Q: What does r2SCAN+SOC give for the (101) face of FIRb in No. 139 (film 8.1 angstroms in thickness)?
A: The surface energy is 0.16 J/m2.

Task: estimate the SCAN+rVV10 result for a neutral vacant Al site in Ag₂AlInPd₂Zr₂ in No. 115 (32-atom supercell, elemental reference states) (remark: doubtful: it includes the strain energy of another functional's geometry).
Answer: formation energy 3.09 eV

Q: What does hybrid DFT (HSE06) give for the (11-20) surface of MgYAu4Zn2 in R-3m (9.0 Å film)?
A: The theoretical band gap is 0.00 eV.

Q: What does DFT-PBEsol give for Cr substituting for Mo in TaMoIr2Co4 in Amm2 (1 in 4)?
A: The substitution energy is 0.63 eV.

Task: estimate the hybrid DFT (HSE06) result for the (110) face of Zr-Fe-In compound Zr₂FeIn in No. 123 (film 4.4 angstroms in thickness) (remark: doubtful).
Answer: work function 3.98 eV

Task: estimate the DFT (r2SCAN) result for the Ti-Nb-Mn-Ru compound TiNbMnRu in No. 99.
Answer: density of states within about 0.2 eV of the Fermi level 0.287 states/eV per atom

Task: estimate the MACE-MPA-0+D3(BJ) (machine-learned potential) result for BaBi₃LiO₁₂Sr₃ in No. 166.
Answer: formation energy -1.99 eV/atom

Q: What does SCAN give for Si substituting for C (next to 3 Ta and 3 Zr) in Zr2TaC2N in P3m1 (1 in 8) (remark: doubtful: it includes the strain energy of another functional's geometry)?
A: The substitution energy is 3.26 eV.

Task: estimate the BEEF-vdW result for a Mg dopant on a Na site (6-fold site) in sodium lanthanum tungsten oxide (Na₅LaW₄O₁₆) in No. 88 (sublattice concentration 1/10).
Answer: net spin moment of the cell 0.999 μB and largest spin moment on one atom 0.602 μB

Task: estimate the PET-OMAD-S (machine-learned potential) result for the Ti-Ga-Sn compound Ti₄GaSn in No. 187.
Answer: shear modulus (Hill average) 55.62 GPa, Young's modulus (Hill average) 145.0 GPa, elastic constant C11 203.1 GPa, elastic constant C12 125.5 GPa, elastic constant C13 46.48 GPa and elastic constant C33 265.3 GPa

Task: estimate the PET-OMat-S (machine-learned potential) result for the Ti-Cu compound TiCu₈ in No. 139.
Answer: elastic constant C44 68.89 GPa, Poisson's ratio (Hill average) 0.370, longitudinal speed of sound in a polycrystal 4.804 km/s, transverse speed of sound in a polycrystal 2.180 km/s and elastic Debye temperature 316.4 K

Q: What does PET-OMat-S (machine-learned potential) give for a Pb dopant on a Ga site (5-fold site) in Eu-Cu-Ga compound EuCuGa₃ in No. 107 (sublattice concentration 1/15) (remark: not the ground state)?
A: The substitution energy is 0.77 eV.